According to DFT (PBEsol), rhombohedral rubidium germanium iodide [R3m] (+3% (10-10) biaxial strain, out-of-plane dimension fixed) has an average in-plane stress (tensile positive) of 0.765 GPa.
At the DFT (PBE) level, tetragonal Re2MoO9 [P4/mmm] (+2.4% (001) biaxial strain, out-of-plane dimension fixed) shows an average in-plane stress (tensile positive) of 13.28 GPa.
At the DFT (PBEsol) level, orthorhombic In2Ga3AlSb6 [Pmm2] (+1.2% (100) biaxial strain) shows an average in-plane stress (tensile positive) of 1.031 GPa.
At the DFT (r2SCAN) level, tetragonal KIn2CSb [P4mm] (+1.5% (001) biaxial strain) shows an average in-plane stress (tensile positive) of 0.934 GPa.
According to DFT (PBE), orthorhombic tungsten(VI) oxide (WO3) [Cmcm] (+2.4% (010) biaxial strain) has an average in-plane stress (tensile positive) of 7.458 GPa.
At the DFT (PBEsol) level, monoclinic ordered Sn0.5Ge1.5SiN4 [Pm] (+1.6% (001) biaxial strain) shows an average in-plane stress (tensile positive) of 4.377 GPa.
According to rigid-ion Morse (force field), monoclinic ordered MgGe0.5Si0.5O3 [Cc] (+2.4% (010) biaxial strain) has an average in-plane stress (tensile positive) of 4.012 GPa.
At the DFT (PBEsol) level, rhombohedral ordered In0.5Al1.5O3 [R3] (+2.4% (0001) biaxial strain) shows an average in-plane stress (tensile positive) of 11.01 GPa.
According to DFT (LDA), tetragonal In2SbBi [P4mm] (-2.4% (110) biaxial strain) has an average in-plane stress (tensile positive) of -1.523 GPa.
According to DFT (PBE), tetragonal GePbCSn [P-4m2] (-0.8% (001) biaxial strain) has an average in-plane stress (tensile positive) of -0.572 GPa.
According to DFT (PBE), tetragonal AgAu2N [P4/mmm] (+1% (001) biaxial strain, out-of-plane dimension fixed) has an average in-plane stress (tensile positive) of 2.437 GPa.
According to DFT (PBE), orthorhombic Ag11CuSn4 [Pmm2] (+2.4% (001) biaxial strain) has an average in-plane stress (tensile positive) of 2.181 GPa.
At the DFT (PBEsol) level, Co2Ag2In3Al3 [Pm] (-3% biaxial strain in the (001) plane) shows an average in-plane stress (tensile positive) of -4.410 GPa.
According to DFT (PBEsol), monoclinic ordered Sc0.25In0.75N [Cm] (+2.4% (001) biaxial strain, out-of-plane dimension fixed) has an average in-plane stress (tensile positive) of 6.705 GPa.
At the DFT (r2SCAN) level, orthorhombic WHfSi2O8 [Imm2] (+2% (001) biaxial strain, out-of-plane dimension fixed) shows an average in-plane stress (tensile positive) of 10.06 GPa.
At the DFT (LDA) level, rhombohedral ordered Sc0.8In0.2N [R-3m] (-2% (0001) biaxial strain) shows an average in-plane stress (tensile positive) of -10.71 GPa.
According to rigid-ion Morse (force field), tetragonal ordered Ge0.5Si0.5O2 [I-4] (-2% (001) biaxial strain) has an average in-plane stress (tensile positive) of -1.746 GPa.
According to DFT (PBE), SbTe4 [P4/mcc] (-0.75% biaxial strain in the (001) plane) has an average in-plane stress (tensile positive) of -0.583 GPa.
According to DFT (LDA), InGa3O6 [R3] (+3% biaxial strain in the (0001) plane, other dimensions held) has an average in-plane stress (tensile positive) of 14.59 GPa.
According to DFT (PBE), corundum-type gallium(III) oxide (-1.5% (11-20) biaxial strain, out-of-plane dimension fixed) has an average in-plane stress (tensile positive) of -7.235 GPa.
According to DFT (PBEsol), trigonal Cd3SSeTe [P3m1] (-3% (11-20) biaxial strain) has an average in-plane stress (tensile positive) of -2.183 GPa.
According to rev-vdW-DF2, trigonal ordered W0.5Mo0.5Se0.5S0.5Te [P3m1] (+4.5% (0001) biaxial strain) has an average in-plane stress (tensile positive) of 7.383 GPa.
At the DFT (PBE) level, monoclinic ordered Ge1.5Si1.5N4 [Pm] (-2.4% (100) biaxial strain) shows an average in-plane stress (tensile positive) of -9.820 GPa.
According to DFT (PBEsol), monoclinic RuNiSi2 [P2_1] (-2.4% (001) biaxial strain) has an average in-plane stress (tensile positive) of -10.02 GPa.
According to GFN1-xTB (tight binding), Si2CGe [I-42d] (-1.5% biaxial strain in the (100) plane) has an average in-plane stress (tensile positive) of -3.155 GPa.
At the DFT (PBEsol) level, monoclinic ZrGe3Si2N8 [C2] (+3% (001) biaxial strain) shows an average in-plane stress (tensile positive) of 9.638 GPa.
At the DFT (PBE) level, CuZn2ScSe4 [I-42m] (-2% biaxial strain in the (001) plane) (remark: doubtful) shows an average in-plane stress (tensile positive) of -1.057 GPa.
At the DFT (PBE) level, tetragonal ordered Ta0.5Nb0.5Ru [P4/mmm] (-3.6% (001) biaxial strain) shows an average in-plane stress (tensile positive) of -12.37 GPa.
According to DFT (PBE), Cs2Au2Br3Cl3 [Fmm2] (-1.2% biaxial strain in the (100) plane) has an average in-plane stress (tensile positive) of -0.256 GPa.
According to DFT (LDA), sphalerite (zinc sulphide) (+2.4% (001) biaxial strain, out-of-plane dimension fixed) (remark: doubtful) has an average in-plane stress (tensile positive) of 3.935 GPa.
At the DFT (PBEsol) level, rhombohedral AlGaO3 [R-3] (+3% (0001) biaxial strain) shows an average in-plane stress (tensile positive) of 13.88 GPa.
According to DFT (r2SCAN), orthorhombic CaLaAuSi3 [Amm2] (-0.75% (001) biaxial strain) has an average in-plane stress (tensile positive) of -1.134 GPa.